Computed values

With HSE06, we obtain for a nearest-neighbor B_Si–Cu_i pair in low quartz (silica) (charge -1, spin 1/2, about C2 symmetry, nucleus: Cu with 2 O at 2.07 Å and 1 Si at 2.34 Å, part of the defect and with the most spin) (remark: transition-metal guests' couplings missed their lab check; this charge is never the stable one; the orbital term is left out, and may be large) a dipolar ⁶³Cu hyperfine coupling A_dip (A∥ = A_iso + 2A_dip) of 35.2 MHz.
With PBEsol on HSE06 geometries, we obtain for the Cu_Ti defect in rutile titanium dioxide in P4_2/mnm (charge +2, spin 5/2, about C1 symmetry, nucleus: Cu with 6 O at 1.95 to 1.97 Å, part of the defect and with the most spin) (remark: transition-metal guests' couplings missed their lab check; a lower, rearranged state exists; not a gapped ground state in this method; the orbital term is left out, and may be large) a dipolar ⁶³Cu hyperfine coupling A_dip (A∥ = A_iso + 2A_dip) of -6.38 MHz.